First-principles data

According to DFT (PBE), filled skutterudite LaFe4As12 (Im-3) has a volume of 17.3 Å³ per atom.
At the DFT (PBEsol) level, orthorhombic GeSi2O6 (C222) shows a lattice constant a of 5.143 Å, a lattice constant b of 9.045 Å, a lattice constant c of 5.667 Å, a density of 2.832 g/cm³, a mean distance to the nearest neighbour of 1.630 Å and a shortest distance from O to its first shell of neighbours of 1.615 Å.
At the WC level, a 2D sheet of ordered Bi2Te1.5Se1.5 shows a hole mass (harmonic mean over directions) of 1.525 m_e.
At the DFT (r2SCAN) level, cubic TaSTe (F-43m) (remark: without LO-TO splitting) shows a highest zone-center phonon of 389 cm⁻¹.